At the r2SCAN+rVV10 level, rhombohedral ordered GeTe<sub>0.75</sub>Se<sub>0.25</sub> [R3m] shows a calculated band gap of 0.6 eV.
According to r2SCAN, rhombohedral Zn<sub>2</sub>SiS<sub>2</sub> [R3m] has a calculated band gap of 0.6 eV.
At the HSE06 level, Rb3PO4 [Pnma] shows a calculated band gap of 5.4 eV.
According to DD-RSH-CAM, orthorhombic B<sub>2</sub>S<sub>3</sub> [Imm2] has a calculated band gap of 2.0 eV. Measurements on B2S3 (phase not stated) find a band gap of 3.7 eV.
At the DD-r2SCANH level, rhombohedral AlB<sub>4</sub>P<sub>4</sub>N [R3m] shows a calculated band gap of 2.0 eV.
At the HSE06 level, orthorhombic YCrS<sub>3</sub> [Pnma] shows a calculated band gap of 1.1 eV.
According to r2SCAN+U, triclinic Bi<sub>8</sub>Fe<sub>5</sub>Cr<sub>3</sub>O<sub>24</sub> [P1] has a calculated band gap of 1.9 eV.
At the r2SCAN level, hexagonal NaAgZn<sub>4</sub>Sc<sub>2</sub>O<sub>8</sub> [P6<sub>3</sub>/mmc] shows a calculated band gap of 1.6 eV.
At the HSE06 level, Tl3Au5S4 [R-3m] shows a calculated band gap of 0.9 eV.
At the DD-r2SCANH with spin-orbit coupling level, monoclinic K<sub>2</sub>Mg<sub>3</sub>Te<sub>4</sub> [Pm] shows a calculated band gap of 3.9 eV.
According to HSE06, tetragonal TbNbO<sub>4</sub> [I4<sub>1</sub>/amd] (remark: 4f levels left out) has a calculated band gap of 5.7 eV.
According to r2SCAN0, monoclinic Y<sub>2</sub>W<sub>3</sub>O<sub>12</sub> [C2/c] has a calculated band gap of 7.2 eV.
At the r2SCAN level, Li3MgGeP3 [Cc] shows a calculated band gap of 0.7 eV.
According to HSE06, monoclinic Cu<sub>2</sub>Mg<sub>2</sub>Hg<sub>3</sub>CdGa<sub>2</sub>Te<sub>10</sub> [C2] has a calculated band gap of 1.1 eV.
According to HSE06, K2RuOsO6 [R3] has a calculated band gap of 1.3 eV.
At the r2SCAN level, Pd3Ag2Au3 [I-4m2] shows a calculated band gap of 0.0 eV.